Q: What does a mean-field microkinetic model on RPBE//rev-vdW-DF2 (worse than guessing on published processes) give for the NiSi2 film grown by thermal ALD from successive NiCl2, SiHCl3 and H2 exposures, in that order, on Si-terminated NiSi2(111) (doses: 10 Pa for 2 s then 100 Pa for 10 s then 100 Pa for 10 s, with 5 s purges) (remark: this model missed its lab check; growth from the precursor alone may be false; some by-products' volatility is assumed; saturation is unsure, as dense layers rebuild the surface; no growth of NiSi2; that may be false, as this functional puts deposition too far uphill; not yet steady)?
A: The net Ni deposition per ALD cycle at 200 °C is 0.00 atoms/nm² and the net Si deposition per ALD cycle at 200 °C is 0.00 atoms/nm².

Task: estimate the a mean-field microkinetic model on optB88-vdW//rev-vdW-DF2 (worse than guessing on published processes) result for the NiSi thermal ALD recipe (dose 1: Ni(Me-amd)2, dose 2: Si2H6, substrate: Ni/Si-terminated NiSi(111)) (doses: 10 Pa for 2 s then 100 Pa for 10 s, with 5 s purges, Me-amd: N,N'-dimethylacetamidinate) (remark: this model missed its lab check; growth from the precursor alone may be false; the precursor already loosens a ligand as it lands; the model has no sink for the precursor's carbon, so any that stays limits growth; saturation is unsure, as dense layers rebuild the surface; unlimited, CVD-like growth from an endless supply of gas, off the film's composition, with solid C favoured; the amount may depend on the film's assumed reach; the precursor alone deposits more if its residues can form a compound).
Answer: net Ni deposition per ALD cycle at 400 °C 2000 atoms/nm² and net Si deposition per ALD cycle at 400 °C 4000 atoms/nm²

Q: What does a mean-field microkinetic model on r²SCAN+rVV10//rev-vdW-DF2 (worse than guessing on published processes) give for thermal ALD of Ni2Si on Ni-terminated δ-Ni2Si(100) (axes b < a < c) from Ni(iPr-amd)2, then Si3H8 (doses: 10 Pa for 2 s then 100 Pa for 10 s, with 5 s purges, iPr-amd: N,N'-diisopropylacetamidinate) (remark: this model missed its lab check; growth from the precursor alone may be false; the model has no sink for the precursor's carbon, so any that stays limits growth; saturation is unsure, as dense layers rebuild the surface; unlimited, CVD-like growth from an endless supply of gas, off the film's composition, with solid C favoured; the precursor alone deposits more if its residues can form a compound)?
A: The net Ni deposition per ALD cycle at 300 °C is 2.4 atoms/nm², the net Si deposition per ALD cycle at 300 °C is 4.9 atoms/nm², the net Ni deposition per ALD cycle at 400 °C is 18 atoms/nm² and the net Si deposition per ALD cycle at 400 °C is 36 atoms/nm².